First-principles data

AgRbSi₂ (space group P4/mmm, no. 123) | DFT-PBEsol (remark: without LO-TO splitting) | maximum zone-center phonon frequency (no LO-TO splitting) 682 1/cm